otherwise uncovered (001) face of silicon in its 2×1 reconstruction, band of the Si-Si stretch of SiH2 bonded to two Si (mixed with the motion of the slab's own bonds; the lower in wavenumber of 2 such; one mode per cell) at the reacting site before the step SiH2* → Si* + H2(g) (bridging the two atoms of one dimer (Si and Si)), 2.4 nm² supercell / PBEsol / bond length averaged over the stretching bonds: 2.329 angstrom
α-cristobalite SiO2(101) surface with 4.9 single silanol groups per nm², band of the O-H stretch of OH bonded to Si (3 modes per cell) at the reacting site before the step O-H* + HfCl4 → O-HfCl3* + HCl, 1.6 nm² supercell / PBEsol / bond length averaged over the stretching bonds: 0.979 angstrom
adsorbate-free β-Si3N4(0001) surface, band of the symmetric C-H stretch of CH3 bonded to C (3 modes per cell) at the reacting site after the step Hf(NEtMe)4 → Hf(NEtMe)3* + NEtMe*, 1.5 nm² supercell / rev-vdW-DF2 (remark: the product may have lower forms) / bond length averaged over the stretching bonds: 1.103 angstrom